Compound  Space group  Method  εs
orthorhombic RbYbBr3  Pnma  r2SCAN and r2SCAN+rVV10  6.8
monoclinic TeOF2  P21  r2SCAN and r2SCAN+rVV10  11.8
orthorhombic LaAsS3  Pna21  r2SCAN  19.7
rhombohedral Cu3NbTe3S  R3m  r2SCAN and r2SCAN+rVV10  9.0